Relaxed structures from a DFT study of interstitial O near the interface of Al2O3 on GaN(0001)

They can include metastable forms and reference structures, such as a clean host or a free molecule. Learned potentials proposed many of the starting structures, and made any amorphous part.

A periodic cell (Al52Ga75H4N75O80, charge +2), relaxed in r2SCAN:
286
Lattice="11.4785 0 0 -0.4415 11.47 0 -0.3313 -0.3754 23.6772" pbc="T T T"
N 7.855 5.501 0.035
N 0.794 10.089 0.045
N 8.742 2.457 0.104
N 2.527 4.011 0.075
N 10.942 4.789 0.116
N 6.537 0.169 0.228
N 0.334 1.69 0.184
N 4.749 6.274 0.157
N 6.961 8.559 0.15
N 3.9 9.361 0.188
N 1.676 7.067 0.257
N 10.04 7.839 0.296
N 9.154 10.897 0.281
Ga 5.161 1.48 0.651
Ga 2.16 2.188 0.654
Ga 10.472 3.011 0.749
Ga 7.362 3.739 0.651
Ga 4.338 4.47 0.697
Ga 2.544 10.623 0.734
Ga 8.295 0.734 0.837
Ga 1.209 5.249 0.766
Ga 9.565 6.012 0.784
Ga 6.555 6.756 0.753
Ga 3.477 7.571 0.804
Ga 0.333 8.363 0.828
Ga 5.664 9.827 0.814
Ga 10.963 11.338 0.785
Ga 8.679 9.093 0.872
N 5.186 1.435 2.661
N 2.117 2.197 2.659
N 10.505 2.972 2.717
N 7.418 3.728 2.661
N 4.356 4.489 2.67
N 9.596 6.028 2.745
N 6.527 6.795 2.722
N 2.538 10.62 2.715
N 10.951 11.383 2.74
N 8.28 0.692 2.773
N 1.206 5.265 2.752
N 3.421 7.551 2.761
N 0.344 8.335 2.777
N 8.716 9.099 2.803
N 5.637 9.851 2.76
Ga 2.579 3.993 3.163
Ga 3.439 0.931 3.318
Ga 0.355 1.703 3.33
Ga 5.676 3.198 3.296
Ga 7.825 5.5 3.339
Ga 4.768 6.274 3.323
Ga 6.505 0.175 3.358
Ga 8.731 2.475 3.356
Ga 10.901 4.753 3.355
Ga 1.655 7.049 3.379
Ga 10.041 7.812 3.377
Ga 6.951 8.573 3.388
Ga 3.865 9.347 3.359
Ga 0.789 10.12 3.388
Ga 9.17 10.888 3.38
N 2.959 3.974 5.14
N 6.511 0.155 5.316
N 3.439 0.915 5.305
N 0.337 1.695 5.312
N 8.778 2.433 5.323
N 5.787 3.148 5.267
N 10.767 4.763 5.329
N 7.783 5.514 5.305
N 4.753 6.283 5.295
N 10.035 7.819 5.342
N 6.954 8.592 5.338
N 3.855 9.311 5.324
N 0.773 10.131 5.345
N 9.164 10.876 5.337
N 1.609 7.058 5.364
Ga 8.273 0.667 5.966
Ga 5.214 1.427 5.96
Ga 10.499 2.956 5.996
Ga 7.495 3.708 5.961
Ga 4.671 4.493 5.965
Ga 9.486 6.07 5.969
Ga 6.519 6.827 5.952
Ga 3.41 7.527 5.962
Ga 0.295 8.379 5.993
Ga 8.717 9.102 5.979
Ga 5.621 9.855 5.963
Ga 2.555 10.57 5.978
Ga 10.896 11.363 5.995
Ga 2.023 1.86 6.117
N 2.175 4.148 6.105
Ga 0.841 5.479 6.053
N -0.101 -0.09 7.948
N 8.281 0.666 7.922
N 5.17 1.443 7.902
N 7.432 3.735 7.913
N 4.391 4.507 7.861
N 9.57 6.041 7.922
N 6.524 6.826 7.895
N 3.395 7.543 7.905
N 0.313 8.33 7.945
N 8.743 9.096 7.928
N 5.614 9.875 7.91
N 2.521 10.612 7.925
N 2.075 2.129 7.992
N 10.529 2.967 7.954
O 1.067 5.374 8.039
Ga 2.617 3.95 8.392
Ga 5.668 3.202 8.547
Ga 4.769 6.309 8.517
Ga 6.962 8.623 8.541
Ga 6.505 0.191 8.58
Ga 3.454 0.886 8.634
Ga 8.73 2.434 8.57
Ga 7.803 5.536 8.585
Ga 10.031 7.806 8.615
Ga 3.859 9.353 8.556
Ga 0.767 10.105 8.636
Ga 9.171 10.874 8.604
Ga 0.302 1.651 8.69
Ga 10.75 4.739 8.672
Ga 1.662 7.175 8.652
N 2.575 3.994 10.382
N 4.767 6.327 10.421
N 6.469 0.255 10.523
N 8.733 2.451 10.497
N 5.621 3.243 10.456
N 7.797 5.537 10.537
N 6.969 8.67 10.465
N 3.837 9.373 10.483
N 9.202 10.887 10.542
N 3.394 0.917 10.56
N 0.321 1.631 10.644
N 10.85 4.747 10.586
N 1.681 7.04 10.575
N 10.05 7.756 10.554
N 0.782 10.022 10.585
Ga 1.218 5.214 10.994
Ga 7.385 3.721 11.074
Ga 4.355 4.557 11.055
Ga 6.494 6.874 11.105
Ga 3.485 7.594 11.118
Ga 8.75 9.114 11.127
Ga 5.614 9.928 11.094
Ga 8.264 0.666 11.208
Ga 5.128 1.519 11.217
Ga 2.11 2.228 11.159
Ga 10.459 2.921 11.196
Ga 2.52 10.6 11.234
Ga 9.511 6.037 11.321
Ga 0.311 8.247 11.29
Ga -0.529 11.264 11.339
H 8.294 0.602 12.738
O 1.118 5.038 12.818
O 7.315 3.355 12.882
O 4.779 4.791 12.886
O 6.577 7.398 12.857
O 3.884 7.52 12.903
O 9.066 8.961 12.942
O 5.3 10.023 12.894
O 4.713 1.984 12.982
O 1.857 2.479 12.98
O 10.408 3.011 13.104
O -0.259 10.699 13.115
O 2.534 10.802 13.093
O 9.029 6.133 13.155
O 0.216 7.841 13.161
Al 8.133 7.676 13.702
Al 5.614 3.334 13.764
Al 0.551 3.592 13.795
Al 5.288 8.415 13.835
Al 8.729 2.914 13.919
Al 4.052 6.068 13.918
Al 0.861 6.383 13.941
Al 4.126 10.929 13.989
Al 10.559 9.193 14.112
Al 1.132 11.094 14.336
Al 2.937 2.371 14.418
O 2.452 6.186 14.746
O 8.681 1.335 14.759
O -0.25 5.236 14.839
Al 9.365 5.748 14.94
O 6.959 8.642 14.868
O 5.577 0.49 15.007
O 4.149 3.625 14.98
O 4.253 9.445 14.997
O 5.082 6.868 15.078
O 9.637 7.64 15.111
O 3.121 0.706 15.156
O 0.465 0.752 15.222
O 6.68 2.989 15.223
O 8.981 4.042 15.194
O 0.7 9.561 15.231
O 9.446 10.267 15.238
O 1.441 3.105 15.301
Al 10.181 0.522 15.394
Al 7.056 1.185 15.602
O 7.541 5.97 15.669
Al 7.96 9.662 15.955
Al 6.5 7.338 16.148
Al 7.459 4.246 16.291
Al 4.537 0.861 16.501
Al 2.477 6.531 16.481
Al 0.685 2.033 16.627
Al -0.097 5.167 16.648
O 7.264 11.113 16.578
Al 4.327 3.977 16.716
Al 4.097 9.197 16.69
O 10.362 1.564 16.808
O 0.759 6.683 16.792
O 2.651 8.229 16.858
Al 0.957 8.951 16.876
O 9.765 5.847 16.963
Al 9.591 7.627 17.049
O 7.954 8.295 17.099
O 6.169 1.473 17.213
O 3.816 2.374 17.259
O 5.908 4.542 17.356
O 3.194 5.218 17.409
O 5.34 8.076 17.369
O 10.734 8.916 17.441
O 0.158 3.662 17.494
O 4.003 10.789 17.481
O 8.504 3.849 17.773
Al 9.514 2.462 18.028
Al 7.137 0.379 18.092
O 1.545 1.423 18.128
O 1.537 9.822 18.453
Al 9.06 5.373 18.708
O 8.499 1.186 18.76
Al 3.274 2.31 18.941
O 9.677 7.211 19.014
Al 5.071 7.688 19.077
Al 10.287 9.35 19.111
Al 1.551 -0.033 19.175
Al 5.881 4.639 19.183
O 5.917 10.805 19.271
O -0.618 11.059 19.285
Al 0.325 3.493 19.364
O 2.154 3.681 19.397
Al 2.916 5.336 19.373
O 4.637 6.018 19.42
O 1.646 6.649 19.431
O 3.747 8.826 19.445
O 8.699 10.141 19.387
Al 4.107 10.663 19.38
O 10.564 2.233 19.463
O 10.702 4.967 19.467
O 3.395 0.601 19.61
Al 1.937 8.454 19.647
Al 9.879 0.529 19.684
O 4.808 3.265 19.658
O 7.521 5.212 19.704
Al -0.215 6.683 19.834
O 6.503 8.1 19.945
Al 7.125 9.691 19.869
O 0.098 8.516 20.087
O 1.58 -0.291 21.133
O 6.732 2.074 21.334
O 0.526 3.617 21.314
O 3.027 5.165 21.307
O 3.983 10.628 21.341
O 9.345 0.65 21.416
Al 5.238 2.932 21.52
O 5.795 4.767 21.534
O 2.032 8.638 21.475
O 3.41 2.288 21.567
O 8.951 3.862 21.578
Al 7.591 5.136 21.631
O 10.783 6.328 21.573
O 7.243 9.767 21.643
Al 3.162 0.459 21.659
O 8.018 6.923 21.733
O 4.832 7.649 21.744
Al 2.233 3.649 21.831
O 10.03 9.272 21.762
Al 0.473 9.59 21.762
Al 8.345 2.137 21.888
Al 10.599 4.522 21.893
Al 6.632 8.077 21.882
Al 4.476 5.905 21.965
Al 3.66 9.003 22
Al 9.623 7.536 22.142
Al 8.768 10.49 22.132
H -0.029 1.29 22.839
H 6.242 -0.239 22.883
H 1.341 6.724 22.913
N 3.092 0.506 23.649
N 5.274 2.854 23.639

A periodic cell (Al52Ga75H4N75O80), relaxed in r2SCAN:
286
Lattice="11.4785 0 0 -0.4415 11.47 0 -0.3313 -0.3754 23.6772" pbc="T T T"
N 7.853 5.505 0.031
N 0.789 10.099 0.029
N 8.735 2.464 0.101
N 2.521 4.013 0.084
N 10.948 4.796 0.115
N 6.957 8.56 0.146
N 6.535 0.18 0.225
N 0.335 1.698 0.183
N 4.742 6.268 0.162
N 1.677 7.07 0.247
N 3.901 9.372 0.183
N 10.038 7.843 0.283
N 9.151 10.896 0.281
Ga 5.156 1.491 0.668
Ga 2.155 2.202 0.703
Ga 7.349 3.745 0.665
Ga 2.541 10.635 0.737
Ga 8.296 0.74 0.844
Ga 10.47 3.016 0.755
Ga 4.307 4.475 0.752
Ga 1.217 5.251 0.798
Ga 9.567 6.014 0.789
Ga 6.547 6.757 0.766
Ga 3.477 7.58 0.809
Ga 0.334 8.369 0.821
Ga 5.665 9.836 0.82
Ga 10.962 11.349 0.79
Ga 8.678 9.092 0.879
N 5.182 1.45 2.658
N 2.11 2.214 2.676
N 10.497 2.98 2.706
N 7.389 3.737 2.666
N 4.298 4.496 2.718
N 1.218 5.276 2.743
N 9.595 6.032 2.736
N 6.516 6.797 2.724
N 3.432 7.572 2.745
N 2.537 10.633 2.701
N 10.949 11.393 2.732
N 8.283 0.702 2.77
N 0.341 8.351 2.754
N 8.713 9.105 2.801
N 5.643 9.864 2.756
Ga 3.432 0.944 3.339
Ga 5.636 3.221 3.33
Ga 7.826 5.51 3.348
Ga 6.505 0.193 3.362
Ga 0.35 1.714 3.358
Ga 8.723 2.495 3.36
Ga 2.539 3.988 3.365
Ga 10.918 4.762 3.362
Ga 4.751 6.28 3.356
Ga 1.662 7.069 3.372
Ga 10.048 7.817 3.378
Ga 6.948 8.576 3.399
Ga 3.864 9.365 3.363
Ga 0.789 10.132 3.392
Ga 9.176 10.897 3.391
N 6.52 0.183 5.311
N 3.43 0.939 5.299
N 0.353 1.717 5.319
N 8.742 2.478 5.316
N 5.64 3.223 5.292
N 2.523 3.998 5.346
N 10.904 4.768 5.305
N 7.822 5.527 5.297
N 4.739 6.287 5.312
N 1.644 7.08 5.313
N 10.047 7.824 5.327
N 6.957 8.59 5.341
N 3.862 9.356 5.315
N 0.777 10.136 5.332
N 9.187 10.895 5.339
Ga 5.191 1.445 5.949
Ga 7.409 3.745 5.94
Ga 4.313 4.495 5.933
Ga 1.188 5.293 5.913
Ga 3.415 7.568 5.943
Ga 11.388 -0.056 5.995
Ga 8.29 0.691 5.953
Ga 2.115 2.199 5.986
Ga 10.509 2.986 5.971
Ga 9.576 6.046 5.952
Ga 6.507 6.801 5.95
Ga 0.322 8.359 5.97
Ga 8.733 9.108 5.968
Ga 5.628 9.872 5.953
Ga 2.543 10.629 5.965
N 0.87 5.614 7.811
N 8.304 0.68 7.904
N 5.2 1.432 7.9
N 2.163 2.097 7.941
N 10.54 2.991 7.933
N 7.459 3.742 7.889
N 4.392 4.473 7.877
N 9.481 6.09 7.895
N 6.483 6.825 7.894
N 3.404 7.555 7.894
N 0.281 8.43 7.918
N 8.74 9.123 7.915
N 5.627 9.878 7.899
N 2.541 10.579 7.914
N -0.078 -0.031 7.951
Ga 8.768 2.448 8.539
Ga 5.73 3.199 8.511
Ga 4.733 6.282 8.512
Ga 6.968 8.616 8.513
Ga 3.876 9.334 8.542
Ga 6.538 0.186 8.552
Ga 3.472 0.832 8.598
Ga 10.719 4.804 8.593
Ga 7.773 5.551 8.565
Ga 1.623 7.224 8.569
Ga 10.032 7.822 8.575
Ga 0.771 10.148 8.618
Ga 9.202 10.898 8.575
Ga 0.383 1.722 8.652
Ga 2.915 3.654 8.736
O 1.459 4.727 8.808
N 5.697 3.226 10.433
N 4.783 6.289 10.432
N 6.998 8.656 10.445
N 6.522 0.224 10.495
N 8.774 2.437 10.475
N 7.805 5.532 10.527
N 1.695 7.024 10.532
N 10.067 7.757 10.529
N 3.869 9.34 10.481
N 9.237 10.885 10.521
N 3.444 0.867 10.554
N 0.387 1.647 10.65
N 10.836 4.761 10.557
N 0.811 10.019 10.582
N 2.755 3.844 10.673
Ga 1.276 5.143 10.869
Ga 10.5 2.938 11.146
Ga 7.441 3.707 11.064
Ga 4.47 4.525 11.146
Ga 6.511 6.868 11.08
Ga 3.484 7.555 11.089
Ga 8.781 9.112 11.089
Ga 5.644 9.907 11.061
Ga 8.304 0.66 11.18
Ga 5.193 1.494 11.165
Ga 0.339 8.223 11.243
Ga 2.557 10.57 11.222
Ga 2.18 2.132 11.305
Ga 9.53 6.028 11.283
Ga -0.497 11.275 11.304
H 8.332 0.603 12.713
O 1.108 4.997 12.767
O 6.581 7.402 12.839
O 4.857 1.903 12.934
O 7.351 3.352 12.885
O 3.883 7.494 12.892
O 9.082 8.968 12.92
O 5.337 10.001 12.875
O 4.861 4.782 12.969
O 1.829 2.392 13.124
O 10.408 2.992 13.084
O 9.02 6.14 13.134
O 0.235 7.849 13.149
O -0.244 10.718 13.101
O 2.563 10.843 13.103
Al 8.141 7.685 13.665
Al 5.631 3.279 13.76
Al 0.515 3.595 13.78
Al 5.292 8.39 13.81
Al 8.754 2.894 13.893
Al 4.049 6.061 13.928
Al 0.859 6.35 13.869
Al 4.18 10.912 13.935
Al 10.579 9.2 14.069
Al 1.136 11.152 14.31
Al 2.805 2.407 14.619
O 2.429 6.171 14.741
O 8.66 1.327 14.762
O -0.279 5.239 14.791
Al 9.346 5.741 14.904
O 6.968 8.628 14.86
O 5.538 0.472 15.028
O 4.117 3.577 15.005
O 4.25 9.431 14.97
O 5.08 6.872 15.076
O 9.654 7.626 15.098
O 0.417 0.79 15.192
O 6.66 2.975 15.245
O 8.993 4.018 15.188
O 0.715 9.634 15.229
O 9.446 10.238 15.222
O 3.037 0.742 15.254
Al 10.145 0.492 15.379
O 1.323 3.178 15.402
Al 7.03 1.172 15.607
O 7.532 5.943 15.651
Al 7.964 9.641 15.953
Al 6.507 7.321 16.131
Al 7.473 4.226 16.294
Al 4.502 0.835 16.514
Al 2.418 6.479 16.492
Al -0.153 5.032 16.599
O 7.261 11.097 16.574
Al 0.599 1.965 16.657
Al 4.358 3.962 16.731
Al 4.068 9.154 16.657
O 2.58 8.209 16.834
O 10.314 1.409 16.867
O 9.743 5.819 16.949
O 0.758 6.445 16.92
Al 0.985 9.117 16.885
Al 9.632 7.603 17.012
O 7.979 8.266 17.085
O 6.145 1.439 17.222
O 3.811 2.37 17.284
O 5.93 4.529 17.372
O 3.244 5.217 17.408
O 5.332 8.063 17.353
O 10.781 8.894 17.431
O -0.066 3.536 17.523
O 3.976 10.746 17.465
O 8.504 3.822 17.779
Al 9.572 2.47 18.037
Al 7.15 0.375 18.094
O 1.503 1.399 18.127
O 1.559 9.863 18.473
Al 9.064 5.364 18.692
O 8.489 1.205 18.777
Al 3.29 2.327 18.97
O 9.7 7.22 18.995
Al 5.067 7.682 19.065
Al 10.267 9.304 19.108
Al 1.528 -0.018 19.211
Al 5.891 4.645 19.2
O 2.122 3.687 19.334
O 8.676 10.123 19.344
O 5.904 10.799 19.259
O -0.634 11.019 19.307
Al 0.303 3.472 19.398
Al 2.924 5.325 19.366
O 4.644 6.017 19.423
O 3.742 8.815 19.429
Al 4.088 10.656 19.361
O 10.566 2.193 19.522
O 10.698 4.958 19.471
O 1.674 6.648 19.465
O 3.393 0.609 19.6
Al 9.859 0.503 19.68
O 4.798 3.28 19.668
O 7.534 5.216 19.703
Al 1.939 8.45 19.65
Al -0.194 6.669 19.812
O 6.495 8.095 19.938
Al 7.11 9.687 19.864
O 0.11 8.508 20.075
O 1.575 -0.272 21.136
O 6.722 2.09 21.34
O 0.536 3.628 21.317
O 3.04 5.136 21.299
O 3.973 10.628 21.326
O 9.316 0.63 21.412
O 3.395 2.293 21.548
Al 5.231 2.946 21.55
O 5.801 4.777 21.525
O 2.032 8.658 21.471
O 8.956 3.861 21.578
Al 7.598 5.137 21.643
O 10.785 6.33 21.558
O 7.238 9.761 21.634
Al 3.16 0.464 21.675
O 8.018 6.926 21.722
O 4.824 7.646 21.743
O 10.021 9.271 21.734
Al 0.468 9.599 21.759
Al 8.34 2.136 21.889
Al 2.23 3.65 21.875
Al 10.602 4.529 21.905
Al 6.626 8.072 21.886
Al 4.472 5.899 21.976
Al 3.659 9.008 22.007
Al 9.625 7.534 22.135
Al 8.758 10.482 22.142
H -0.01 1.301 22.839
H 6.239 -0.224 22.881
H 1.341 6.719 22.904
N 3.088 0.52 23.649
N 5.253 2.873 23.646

A periodic cell (Al52Ga75H4N75O80, charge +2, net moment 2 μB), relaxed in r2SCAN:
286
Lattice="11.4785 0 0 -0.4415 11.47 0 -0.3313 -0.3754 23.6772" pbc="T T T"
N 7.864 5.504 0.036
N 0.799 10.093 0.045
N 8.748 2.46 0.103
N 2.536 4.013 0.075
N 10.945 4.791 0.107
N 4.762 6.292 0.13
N 6.969 8.568 0.148
N 6.542 0.177 0.231
N 0.331 1.689 0.172
N 1.687 7.079 0.241
N 3.908 9.37 0.189
N 10.049 7.84 0.299
N 9.157 10.897 0.284
Ga 2.157 2.177 0.634
Ga 5.163 1.486 0.652
Ga 7.37 3.741 0.651
Ga 4.367 4.487 0.652
Ga 1.209 5.265 0.739
Ga 6.565 6.764 0.747
Ga 2.549 10.629 0.737
Ga 8.302 0.738 0.84
Ga 10.478 3.014 0.751
Ga 9.575 6.012 0.789
Ga 3.488 7.578 0.796
Ga 0.343 8.367 0.831
Ga 5.673 9.834 0.817
Ga 10.966 11.339 0.788
Ga 8.687 9.094 0.876
N 2.11 2.192 2.635
N 4.397 4.517 2.608
N 5.181 1.449 2.663
N 10.513 2.975 2.721
N 7.421 3.733 2.664
N 1.224 5.269 2.718
N 6.547 6.805 2.717
N 2.541 10.63 2.717
N 10.955 11.379 2.739
N 8.285 0.697 2.776
N 9.619 6.021 2.753
N 3.435 7.561 2.753
N 0.36 8.33 2.78
N 8.729 9.098 2.805
N 5.646 9.861 2.762
Ga 2.618 3.993 3.011
Ga 3.431 0.945 3.332
Ga 0.354 1.697 3.343
Ga 5.671 3.215 3.292
Ga 7.841 5.506 3.339
Ga 4.786 6.292 3.314
Ga 6.504 0.19 3.359
Ga 8.735 2.483 3.358
Ga 10.935 4.75 3.365
Ga 1.675 7.042 3.377
Ga 10.056 7.81 3.38
Ga 6.962 8.583 3.39
Ga 3.87 9.36 3.358
Ga 0.795 10.118 3.393
Ga 9.175 10.889 3.385
N 2.994 4.102 4.947
N 6.495 0.185 5.317
N 3.402 0.942 5.317
N 0.289 1.643 5.318
N 8.753 2.452 5.325
N 5.721 3.199 5.275
N 7.815 5.522 5.307
N 4.798 6.348 5.288
N 10.05 7.813 5.345
N 6.966 8.613 5.34
N 3.856 9.343 5.322
N 9.152 10.872 5.341
N 10.845 4.757 5.353
N 1.645 7.037 5.366
N 0.774 10.112 5.35
N 2.065 3.872 5.778
Ga 4.612 4.58 5.944
Ga 8.267 0.673 5.963
Ga 5.178 1.451 5.957
Ga 10.492 2.943 5.992
Ga 7.462 3.726 5.955
Ga 9.535 6.054 5.967
Ga 6.553 6.846 5.951
Ga 3.432 7.562 5.955
Ga 0.318 8.352 5.989
Ga 8.729 9.098 5.979
Ga 5.624 9.874 5.958
Ga 2.545 10.601 5.978
Ga 10.892 11.342 6
Ga 1.981 1.931 6.121
Ga 0.965 5.428 6.073
N 4.299 4.513 7.842
N 8.278 0.664 7.919
N 5.154 1.448 7.903
N 7.408 3.74 7.907
N 9.591 6.024 7.924
N 6.525 6.816 7.896
N 3.404 7.554 7.904
N 0.326 8.302 7.946
N 8.749 9.084 7.93
N 5.616 9.877 7.907
N 2.517 10.614 7.93
N -0.1 -0.107 7.959
N 2.06 2.141 8.026
N 10.52 2.951 7.957
O 1.15 5.298 8.032
Ga 5.638 3.215 8.526
Ga 2.61 3.908 8.545
Ga 4.762 6.308 8.515
Ga 6.963 8.621 8.537
Ga 6.498 0.197 8.57
Ga 3.434 0.888 8.64
Ga 8.715 2.434 8.564
Ga 7.811 5.532 8.581
Ga 10.04 7.794 8.616
Ga 3.86 9.362 8.555
Ga 0.769 10.089 8.638
Ga 9.167 10.868 8.603
Ga 0.297 1.636 8.705
Ga 10.763 4.716 8.668
Ga 1.682 7.16 8.653
N 5.615 3.251 10.438
N 4.768 6.317 10.421
N 6.471 0.251 10.512
N 8.729 2.449 10.493
N 2.581 3.978 10.474
N 7.801 5.533 10.533
N 6.971 8.666 10.46
N 3.838 9.368 10.486
N 9.2 10.882 10.542
N 3.392 0.913 10.571
N 10.858 4.738 10.585
N 1.685 7.027 10.577
N 10.055 7.749 10.556
N 0.785 10.012 10.591
N 0.32 1.623 10.666
Ga 1.212 5.213 11.026
Ga 7.38 3.718 11.069
Ga 4.369 4.556 11.088
Ga 6.499 6.871 11.1
Ga 3.489 7.589 11.119
Ga 8.752 9.108 11.124
Ga 5.617 9.925 11.087
Ga 8.261 0.663 11.202
Ga 5.137 1.517 11.203
Ga 2.108 2.201 11.217
Ga 10.454 2.912 11.199
Ga 2.523 10.596 11.239
Ga 9.512 6.031 11.319
Ga 0.314 8.241 11.294
Ga -0.533 11.255 11.339
H 8.288 0.605 12.733
O 1.106 5.039 12.842
O 7.311 3.366 12.88
O 4.777 4.789 12.91
O 6.579 7.395 12.852
O 3.88 7.513 12.905
O 9.069 8.959 12.939
O 5.31 10.011 12.89
O 4.755 1.966 12.96
O 1.838 2.473 13.034
O 10.39 3.014 13.106
O -0.258 10.7 13.115
O 2.54 10.816 13.102
O 9.027 6.13 13.154
O 0.221 7.845 13.17
Al 8.134 7.675 13.698
Al 5.605 3.321 13.765
Al 0.516 3.602 13.817
Al 5.292 8.403 13.835
Al 8.712 2.913 13.919
Al 4.04 6.068 13.933
Al 0.849 6.385 13.963
Al 4.141 10.915 13.974
Al 10.56 9.197 14.111
Al 1.129 11.12 14.333
Al 2.874 2.393 14.502
O 8.665 1.331 14.757
O -0.273 5.227 14.839
O 2.442 6.191 14.765
Al 9.35 5.743 14.941
O 6.961 8.637 14.868
O 5.554 0.487 15.012
O 4.132 3.615 14.993
O 4.25 9.436 14.993
O 5.085 6.868 15.076
O 9.647 7.634 15.111
O 3.08 0.727 15.191
O 0.438 0.773 15.207
O 6.672 2.987 15.225
O 8.979 4.031 15.203
O 0.703 9.595 15.237
O 9.441 10.258 15.237
O 1.392 3.133 15.35
Al 10.159 0.514 15.391
Al 7.039 1.18 15.603
O 7.536 5.961 15.659
Al 7.956 9.657 15.96
Al 6.502 7.331 16.147
Al 7.459 4.239 16.299
Al 4.519 0.855 16.506
Al 2.446 6.518 16.507
Al 0.646 2.007 16.646
Al -0.13 5.117 16.649
O 7.256 11.111 16.576
Al 4.335 3.976 16.728
Al 4.084 9.182 16.685
O 10.337 1.508 16.833
O 0.747 6.595 16.838
O 2.617 8.229 16.859
Al 0.969 9.041 16.892
O 9.745 5.84 16.968
Al 9.61 7.624 17.044
O 7.964 8.284 17.096
O 6.156 1.467 17.213
O 3.809 2.376 17.267
O 5.914 4.544 17.364
O 3.212 5.222 17.422
O 5.334 8.068 17.365
O 10.753 8.918 17.443
O 0.068 3.613 17.514
O 3.99 10.778 17.474
O 8.5 3.842 17.782
Al 9.531 2.467 18.039
Al 7.137 0.385 18.093
O 1.529 1.418 18.134
O 1.549 9.849 18.467
Al 9.06 5.375 18.709
O 8.493 1.194 18.769
Al 3.277 2.318 18.951
O 9.692 7.224 19.012
Al 5.076 7.691 19.078
Al 10.28 9.334 19.119
Al 1.541 -0.021 19.198
Al 5.887 4.645 19.194
O 5.911 10.806 19.264
O -0.623 11.046 19.3
Al 0.314 3.483 19.383
O 2.142 3.685 19.382
Al 2.919 5.335 19.374
O 4.642 6.023 19.439
O 1.658 6.653 19.443
O 3.748 8.827 19.436
O 8.692 10.139 19.374
Al 4.101 10.665 19.371
O 10.56 2.219 19.491
O 10.7 4.968 19.478
O 3.395 0.608 19.609
Al 9.87 0.518 19.684
O 4.805 3.272 19.657
O 7.527 5.225 19.705
Al 1.942 8.457 19.65
Al -0.203 6.683 19.831
O 6.512 8.103 19.939
Al 7.12 9.699 19.867
O 0.109 8.519 20.088
O 1.582 -0.28 21.139
O 6.739 2.074 21.319
O 0.53 3.619 21.318
O 3.032 5.16 21.304
O 3.987 10.633 21.332
O 9.341 0.644 21.419
Al 5.248 2.931 21.518
O 5.805 4.769 21.524
O 2.04 8.649 21.477
O 3.411 2.292 21.56
O 8.952 3.863 21.574
Al 7.599 5.14 21.634
O 10.79 6.333 21.572
O 7.243 9.774 21.64
Al 3.169 0.463 21.657
O 8.024 6.928 21.734
O 4.839 7.665 21.734
Al 2.237 3.65 21.834
O 10.031 9.273 21.757
Al 0.477 9.595 21.762
Al 8.349 2.137 21.883
Al 10.598 4.527 21.886
Al 4.485 5.917 21.936
Al 6.638 8.084 21.881
Al 3.667 9.014 22.003
Al 9.63 7.537 22.145
Al 8.768 10.489 22.137
H -0.047 1.286 22.829
H 6.248 -0.23 22.886
H 1.353 6.749 22.898
N 3.1 0.507 23.641
N 5.288 2.851 23.619
